At the RPA on r²SCAN's orbitals level, an extra Li atom in amorphous SiO2 of ordinary density, built by bond switching (charge +1, mean over cells) (remark: not checked against measurements; the glass is a bond-switching model; from 1 of 2 cells) shows a change from r2SCAN in the barrier to migrate 10 Å from its lowest site of 0.03 eV. At the HSE06-D3(BJ)//r²SCAN+rVV10 level, the reaction Ni* + Al(CH3)3(g) → [1 Al in Ni's place, with 1 CH3 adsorbed]* + Ni(CH3)2(g) at a top Ni atom (originally bonded to 5 O) on clean NiO(100) surface (1.38 nm² supercell) (remark: not checked against measurements; another spin state is close in energy) shows a reaction energy of the conversion of -0.24 eV.